Calculated properties

formula; symmetry; case; method; result
CdGeP2 chalcopyrite; -; -0.5% biaxial strain in the (001) plane; r²SCAN; "E_strained − E_unstrained 0.352 meV per atom; average in-plane stress (tensile positive) -0.506 GPa"
ordered Sc0.75In0.25N; Cmmm; +1.5% biaxial strain in the (001) plane; PBEsol; "E_strained − E_unstrained 6.962 meV per atom; average in-plane stress (tensile positive) 6.414 GPa"
ordered Ba2Zn0.5Cd0.5; Cmmm; -1.5% biaxial strain in the (001) plane; PET-OMat-S (machine-learned potential); "E_strained − E_unstrained 1.941 meV per atom; average in-plane stress (tensile positive) -0.470 GPa"
ordered Sn0.25Ge0.125Si0.625; P-42m; +3% uniaxial strain along [110]; PBEsol; "E_strained − E_unstrained 6.924 meV per atom; uniaxial normal stress (compression negative) 2.988 GPa"